First-principles data

Formula & Space group & System & Theory & Remark & Result \\
\hline
MgSc2Te4 & R-3m & - & BEEF-vdW & - & computed band gap 1.1 eV \\
AlVO4 & C2/m & - & DFT (r2SCAN) & doubtful & mean electron effective mass 3.65 m_e \\
Ga4AlAs3Sb2 & R3m & +2.4% biaxial strain in the (10-10) plane & DFT (r2SCAN) & - & volume 26 Å³/atom \\
CsRbSn2O3 & R-3m & - & r²SCAN-L & - & volume 25 Å³/atom \\